DFT results

r2SCAN+rVV10 predicts that substitutional Hf on the Al site in ordered AlSb₀.₇₅As₀.₂₅ [P4̄3m, #215] (atomically ordered alloy) has a shortest Hf–As separation, defect charge 0 of 2.62 Å and a Δr(Hf) from the lattice site, q = 0 of 0.15 Å.